First-principles data

Calculations on a nanosheet of 1T-SnSSe (thickness of 2 layers) with PBE+D3(BJ) yield a hole mass (harmonic mean over directions) of 0.413 m_e.